Simulation summary

vanadium disilicide (#70) (spin-orbit: if heavy) was studied in anisotropic Eliashberg theory in r²SCAN, where its superconducting temperature by anisotropic Eliashberg theory in r2SCAN, with any correction for spin-orbit coupling equals 0.0 K.
Within r²SCAN+rVV10, La3BiO (Pm-3m) is found to have a density of 8.29 g/cm³, an energy above competing phases of 99 meV/atom, a cohesive energy of 5.33 eV/atom and a states at Fermi level of 1.01 per eV per atom.